compound  case  functional  remark  core-level Cl 2p3/2 binding-energy shift (relative to Cl bonded to Al in gaseous AlCl3) [eV]
bare MgO(100)  Cl atom (bonded to Al) of intact adsorbed AlCl3, coverage 0.71 per nm²  HSE06 ΔSCF on r2SCAN+rVV10 geometries  not checked against measurements  -2.71